formula; system; method; remark; energy change on dissociation at 0 K [eV]
gas-phase dissociation nPrSH⁺ → CH3CH2CHSH⁺ + H; parent molecule: 1-propanethiol; ωB97M-V//ωB97X-D3(BJ); not checked against measurements; 1.58
O2⁺ + SiH3 dissociation channel of isolated SiH3OO⁺; parent molecule: silylperoxyl radical; ωB97M-V//ωB97X-D3(BJ); "not checked against measurements; the ion is at best metastable"; 4.94
gas-phase dissociation SiH2=NH⁻ → SiH2N⁻ + H; parent molecule: silanimine; ωB97M-V//ωB97X-D3(BJ); not checked against measurements; 3.34
the gas-phase dissociation MeCH=NH⁺ → CH3CNH + H⁺; parent molecule: ethanimine; ωB97M-V//ωB97X-D3(BJ); not checked against measurements; 8.11
the gas-phase dissociation Ru(tBu-dad)⁻ → Ru⁻ + tBu-dad; tBu-dad: 1,4-di-tert-butyl-1,4-diazabutadiene; ωB97M-V//ωB97X-D3(BJ); "not checked against measurements; an atom's spin-orbit lowering may be too small"; 1.90
gas-phase dissociation ZrCl3(OEt)⁻ → ZrCl2(OEt) + Cl⁻; -; ωB97M-V//ωB97X-D3(BJ); not checked against measurements; 2.43
the gas-phase dissociation Hf(MeCp)(NMe2)⁻ → Hf(MeCp) + NMe2⁻; -; ωB97M-V//ωB97X-D3(BJ); not checked against measurements; 3.65
the gas-phase dissociation Ni(CO)2(NCMe)⁺ → Ni(CO)2 + MeCN⁺; NCMe: acetonitrile; ωB97M-V//ωB97X-D3(BJ); "not checked against measurements; the double hybrid and the other functionals disagree"; 6.59
the gas-phase dissociation ZrH2Cl⁻ → ZrHCl + H⁻; -; ωB97M-V//ωB97X-D3(BJ); "not checked against measurements; a ground state's spin is unsure"; 3.43
GaCl2(OH2)⁺ → Cl⁺ + GaCl(OH2) in the gas phase; -; ωB97M-V//ωB97X-D3(BJ); not checked against measurements; 8.28
gas-phase elimination of an atomic oxygen anion from MnOBr2⁻ to leave MnBr2; -; ωB97M-V//ωB97X-D3(BJ); "not checked against measurements; unsure, as CCSD(T) disagrees; spin-contaminated"; 4.41
CFBr2⁺ → F⁺ + CBr2 in the gas phase; -; ωB97M-V//ωB97X-D3(BJ); not checked against measurements; 13.74
COS⁺ → S⁺ + CO in the gas phase; -; ωB97M-V//ωB97X-D3(BJ); not checked against measurements; 2.51
gas-phase dissociation Ta(NEt)I3⁺ → Ta(NEt)I2 + I⁺; -; ωB97M-V//ωB97X-D3(BJ); "not checked against measurements; includes a large, rough spin-orbit shift"; 4.74
Zn(OH)⁺(g) → Zn(g) + OH⁺(g); -; ωB97M-V//ωB97X-D3(BJ); not checked against measurements; 6.08
gas-phase dissociation CH2=C=O⁺ → CHCO⁺ + H; parent molecule: ketene; ωB97M-V//ωB97X-D3(BJ); not checked against measurements; 4.78
gas-phase dissociation SnF4(NCMe)⁺ (rearranged) → SnF3(NCMe) + F⁺; NCMe: acetonitrile; ωB97M-V//ωB97X-D3(BJ); not checked against measurements; 11.24
IrOBr⁺ → O⁺ + IrBr in the gas phase; -; ωB97M-V//ωB97X-D3(BJ); not checked against measurements; 8.77
the gas-phase dissociation ZrCl(OH)2⁺ → Zr(OH)2⁺ + Cl; -; ωB97M-V//ωB97X-D3(BJ); not checked against measurements; 4.69
gas-phase elimination of an atomic fluorine anion from CrF5⁻ to leave CrF4; -; ωB97M-V//ωB97X-D3(BJ); not checked against measurements; 3.41
gas-phase elimination of an atomic chlorine anion from MnO2Cl⁻ to leave MnO2; -; ωB97M-V//ωB97X-D3(BJ); "not checked against measurements; unsure, as CCSD(T) disagrees; the double hybrid and the other functionals disagree; a ground state's spin is unsure"; 3.15
gas-phase dissociation Ru(NMe2)3⁺ → Ru(NMe2)2 + NMe2⁺; -; ωB97M-V//ωB97X-D3(BJ); "not checked against measurements; a ground state's spin is unsure; the ion is taken intact, though it has a lower isomer"; 5.32
the gas-phase dissociation MgMe(NH2)⁺ → Mg(NH2) + CH3⁺; -; ωB97M-V//ωB97X-D3(BJ); not checked against measurements; 4.20
Br loss from NbO2Br⁺ to give NbO2⁺ in the gas phase; -; ωB97M-V//ωB97X-D3(BJ); not checked against measurements; 1.15